Calculated properties

compound	system	method	remark	passivation reaction energy (negative if exothermic) exchanging atoms with H2 molecules and Cl2 molecules (Fermi level at mid-gap of 4H-SiC) [eV]	passivation reaction energy (negative if exothermic) from HCl (Fermi level at mid-gap of 4H-SiC) [eV]
an O vacancy with added H and Cl near the interface of nitrided SiO2 on the polar faces of 4H-SiC	0.9 Å into the amorphous SiO2 from interface 1, the Si face, (0001), of 4H-SiC against nitrided SiO2	HSE06	one site in one model; not checked against measurements	-2.35	-1.37